Pt5PdTe12 (platinum palladium telluride) [C2/m] by r2SCAN+rVV10 -> density of states within about 0.4 eV of the Fermi level 0.360 states/eV per atom
TaCoAl2 [P4/mmm], (110) surface, 6.0 Å film by HSE06 -> calculated band gap 0.0 eV